When YZrNi2 (P21/m) is calculated with r2SCAN, the volume per atom is 18.2 Å³/atom.
When rhombohedral Mo3Te4 (R-3, #148) is calculated with r2SCAN, the shear modulus of elasticity is 15 GPa and the tensile modulus is 39 GPa.
When Sr2Pd3 (Cmce) is calculated with r2SCAN, the volume per atom is 23.4 Å³/atom.
We ran DD-r2SCANH with spin-orbit coupling on monoclinic AgZnInSe3 (Cm, #8) and found that its calculated band-gap energy is 1.08 eV.
We ran r2SCAN+rVV10 on Cs4Ga2Se5 (P-1) and found that its net spin moment is 0.00 Bohr magnetons per atom.
When tetragonal Li2Ti2Sb2O(001) surface (I4/mmm, #139) is calculated with r2SCAN, the vacuum work function is 3.92 eV.
When rhombohedral Pd12PtCu6(32-51) surface (R-3, #148) is calculated with r2SCAN, the vacuum work function is 5.12 eV.
When the (101) surface of Sr8Pd23PtO32 (I-4m2) is calculated with r2SCAN, the surface energy per unit area is 1.65 J m⁻².
We ran r2SCAN+rVV10 on orthorhombic Cs2AgVS4 (Fddd, #70) and found that its D_calc is 3.79 g/cc, its energy relative to competing phases is -38 meV atom⁻¹ and its cohesive energy (E_coh) is 3.91 eV atom⁻¹.
We ran r2SCANh on FeAsSe (P21/c) and found that its volume per atom is 15.5 Å³/atom.
We ran r2SCAN+rVV10 on monoclinic CsGaP(201) surface (C2/m, #12) and found that its surface energy per unit area is 0.22 J m⁻².
When a N_i center in monoclinic Hf2TaC2 (C2/c, #15) is calculated with r2SCAN, the single-atom nitrogen binding energy in the host is 3.68 eV, the volume occupied by a single inserted N atom is -1.9 Å3 and the difference in total cell magnetic moment (with minus without one interstitial N atom) is 0.00 Bohr magnetons.
When β-GeSe2 is calculated with an optimally tuned hybrid (PBE-based, with a spin-orbit correction), the calculated optimally tuned hybrid-functional separation between the lowest direct gap and the fundamental gap is 0.00 eV.
We ran RPBE on orthorhombic Y2Rh2Si(100) surface (Immm, #71) and found that its adsorption energy of atomic carbon at the GGA-RPBE level is 2.42 eV.
We ran r2SCAN+rVV10 on KHoTe2 (R-3m) and found that its volume per atom is 34.7 Å³/atom.
When cubic SrTe2 (Pa-3, #205) is calculated with r2SCAN+rVV10, the volume per atom is 40.4 Å³/atom.
We ran RPBE on monoclinic Mn5Fe5Ga2(100) surface (Cm, #8) and found that its adsorption energy of atomic carbon at the GGA-RPBE level is 0.93 eV, its adsorption energy of atomic oxygen at the GGA-RPBE level is -0.88 eV and its RPBE adsorption energy of C relative to that of O is 1.809 eV.
We ran r2SCAN on tetragonal MgHgSi2As4 (I-4, #82) and found that its D_calc is 5.09 g/cc, its energy relative to competing phases is 17 meV atom⁻¹ and its cohesive energy (E_coh) is 3.11 eV atom⁻¹.
When triclinic Na4PbO4 (P-1, #2) is calculated with r2SCAN, the formation energy from the elements is -1.43 eV atom⁻¹.
As measured, LiScSiO4 (Pnma) has a bulk modulus of 118 GPa (olivine, single crystal, 300 K, isothermal, K' fixed at 4, high-pressure X-ray diffraction). When LiScSiO4 (Pnma) is calculated with r2SCAN+rVV10, the B_0 is 114 GPa.
When a Ni_i center in rhombohedral NiSi64 (R-3m, #166) is calculated with the study of a defect (r2SCAN, against HSE06's band edges), the formation energy of the defect with the Fermi level at mid-gap, under growth conditions that favour it is 1.49 eV and the midgap interstitial formation energy E_form relative to the elemental phase is 0.44 eV.
When tetragonal NbPd6Zn (P4/mmm, #123) is calculated with r2SCAN, the net spin moment is 0.00 Bohr magnetons per atom.
When orthorhombic Ca2Al2O5(010) surface (Ima2, #46) is calculated with r2SCAN+rVV10, the surface energy per unit area is 1.81 J m⁻².
We ran r2SCAN on monoclinic Sr4Ti5Si4O22 (C2/m, #12) and found that its D_calc is 4.11 g/cc, its energy relative to competing phases is -8 meV atom⁻¹ and its cohesive energy (E_coh) is 6.51 eV atom⁻¹.